Hg3SeTe2 [I-4m2], uniaxial strain ∥ [100]: -0.75% by HISS+SOC => energy relative to the unstrained cell 0.315 meV/atom, uniaxial stress, positive in tension -0.405 GPa
Zr3AuAl3Si2 [P-62m] by LDA => density of states within about 0.2 eV of the Fermi level 0.619 states/eV per atom
PbSi2CGe2 [Cm] by LDA => density of states within about 0.4 eV of the Fermi level 0.050 states/eV per atom
PdCo8 [I4/mmm], +2% (001) biaxial strain by HSEsol (remark: doubtful: the cells may be in different spin or electronic states, so their differences needn't come from the stated change) => density of states within about 0.2 eV of the Fermi level 0.262 states/eV per atom, spin polarisation near the Fermi level -28.35 %, largest spin moment on one atom 2.147 μB, energy relative to the unstrained cell -6.352 meV/atom, mean in-plane stress, positive in tension -1.355 GPa